[SevenNet-0 (machine-learned potential)] NbZrN₂ (niobium zirconium nitride) (P4/nmm, #129): GH = 72.48 GPa, E_Hill = 199.5 GPa, elastic stiffness c11 = 407.8 GPa, elastic stiffness c12 = 278.5 GPa, elastic stiffness c13 = 195.9 GPa, elastic stiffness c33 = 316.3 GPa